First-principles data

r2SCAN predicts that TiMgN2 (R-3m) ((0001) biaxial strain, ε = +1%) has a V/N of 9.9 A^3/atom. OFR2 gives Mo2Si3C5 (R3m) a V/N of 11.3 A^3/atom. r2SCAN predicts that Rh4ZrMg2Ge (P4/mmm) has a V/N of 15.0 A^3/atom. PET-OMat-S (machine-learned potential) predicts that Cu3InPd2 (P4/mmm) has a V/N of 14.7 A^3/atom. PET-OMat-S (machine-learned potential) predicts that AuAgTa3 (I4mm) has a V/N of 17.9 A^3/atom. HSE06 predicts that Ga4InPAs4 (R3m) ((0001) biaxial strain, ε = +1.5%) has a V/N of 24.0 A^3/atom. HSE06 gives Pd2Ti (Fmmm) a V/N of 15.2 A^3/atom. PET-OMat-S (machine-learned potential) gives WC-type RuB a V/N of 10.1 A^3/atom. PBEsol predicts that PdRh3Co6 (Amm2) has a V/N of 11.9 A^3/atom. HSE06 predicts that BePb3N2O (P4/mmm) has a V/N of 16.9 A^3/atom. HSE06 predicts that SrPbCdO2Br2 (Cm) has a V/N of 23.5 A^3/atom. PET-OMat-S (machine-learned potential) predicts that LuCsSeTe (R3m) has a V/N of 35.2 A^3/atom. r2SCAN+rVV10+SOC gives Al3Cu3NbW (P4mm) a V/N of 14.1 A^3/atom. PBEsol gives In2Sc5TiAg4 (I4/mmm) a V/N of 19.7 A^3/atom. PET-MAD-S 1.6 (machine-learned potential) gives Ga3ZnTa2 (R-3m) a V/N of 15.0 A^3/atom. PBEsol gives AgK2I2Br (Immm) a V/N of 35.1 A^3/atom. LDA predicts that InOsMoLi (F-43m) has a V/N of 14.6 A^3/atom. PBE0 gives FeKO6Cl (P312) a V/N of 12.6 A^3/atom. r2SCAN gives Sn2Sc6C (Fm-3m) a V/N of 20.6 A^3/atom. HSE06 predicts that HgPb4S5 (R-3m) has a V/N of 25.3 A^3/atom. r2SCAN+rVV10 predicts that Ir2RuSi2 (P-3m1) has a V/N of 14.0 A^3/atom. PBEsol gives RhAuO2 (R-3m) a V/N of 12.5 A^3/atom. PBEsol gives BaGa2Se4 (I4/m) a V/N of 27.3 A^3/atom. PET-OMAD-S (machine-learned potential) predicts that HgCdS2 (P-4m2) (under an applied pressure of 8 GPa) has a V/N of 22.5 A^3/atom.